Computed values

DFT-r2SCAN run on CoCu₂Sn₂ (space group P6̄m2) finished: volume per atom = 16.0 Å^3/atom
DFT-PBEsol run on TlScCdF₆ (space group P312), in the unit cell of CsScCdF₆ finished: lowest zone-center optical phonon frequency (negative if imaginary) = 13.28 cm-1
SG4 run on Ba2HfS2Se2 (space group I4/mmm), +2.4% biaxial strain in the (001) plane (remark: without LO-TO splitting) finished: highest-frequency Γ mode without LO–TO splitting = 310 cm-1
DFT-HSE06 run on Ti2TaMo3 (space group P2/m) finished: electronic density of states near the Fermi level (within about 0.2 eV) = 0.895 states/eV per atom
DFT-HSE06 run on indium phosphide (space group P4₂/mnm) finished: calculated band-gap energy = 1.52 eV; vs experiment: InP (zincblende, F-43m): band gap 1.29 eV (300 K)
DFT-r2SCAN run on ScInN₂ (space group Pmmn) finished: maximum distance from Sc to its first-shell neighbors = 2.300 angstrom
r²SCAN+D3(BJ)-ATM run on BaSrLa₄Zn₂O₁₀ (space group I422) finished: volume per atom = 15.0 Å^3/atom
DFT (LDA) run on InAu₂Sb (space group R3̄m) finished: electronic density of states near the Fermi level (within about 0.2 eV) = 0.454 states/eV per atom, ⟨vF⟩ = 10.79 10⁵ m/s
DFT-PBEsol run on NbGe (space group P6₃/mmc) finished: (ρλ)_ab = 8.895 10⁻¹⁶ Ω m², bulk resistivity × MFP, c direction = 6.008 10⁻¹⁶ Ω m²
DFT-r2SCAN run on cobalt carbodiimide (space group P6₃/mmc) finished: lowest zone-center optical phonon frequency (negative if imaginary) = 75.53 cm-1
DFT-PBEsol run on Ga₄NP₂Bi (space group Pmm2) finished: electronic density of states near the Fermi level (within about 0.2 eV) = 0.238 states/eV per atom
r²SCAN+D3(BJ)-ATM run on Al₆NP₅ (space group Pmm2) finished: volume per atom = 18.3 Å^3/atom
PET-OMat-S (machine-learned potential) run on Mg₂ScGe (space group P4/mmm) finished: bulk modulus = 59 GPa
HSEsol+SOC run on Ga₂NSb (space group Pmc2₁) finished: calculated band-gap energy = 0.00 eV
HSEsol run on TiTaPdAl₃ (space group Amm2) finished: electronic density of states near the Fermi level (within about 0.2 eV) = 0.288 states/eV per atom
PET-OMat-S (machine-learned potential) run on ZrTaNb₂Ge₂ (space group P4mm) finished: bulk modulus = 162 GPa
PET-MAD-S 1.6 (machine-learned potential) run on Fr2K2OBr2 (space group I4/mmm) finished: volume per atom = 37.6 Å^3/atom
PET-OMAD-S (machine-learned potential) run on Ag4Al (space group Immm) (remark: without LO-TO splitting) finished: highest-frequency Γ mode without LO–TO splitting = 220 cm-1
DFT-PBEsol run on SrGeSSe (space group P4/mmm) finished: elastic-constant Debye temperature TD = 297.8 K
AFQMC run on AlSeCl (space group P3m1) finished: crystal binding energy relative to isolated atoms = 3.927 eV atom⁻¹
SevenNet-l3i5 (machine-learned potential) run on Mo2Ru3Al (space group Cmmm) finished: lowest zone-center optical phonon frequency (negative if imaginary) = 20.90 cm-1
MACE-MPA-0 (machine-learned potential) run on MgTiZn (space group P4/nmm) (remark: doubtful: it relaxed to a cell whose proportions differ from the given one's by over 8%) finished: volume per atom = 17.6 Å^3/atom
DFT-HSE06 run on MgZrNi2 (space group P4/mmm) finished: calculated band-gap energy = 0.00 eV
DFT (LDA) run on Ni₂CuIn (space group I4/mmm) (remark: doubtful: it includes the strain energy of another functional's geometry) finished: E_f = -0.10 eV atom⁻¹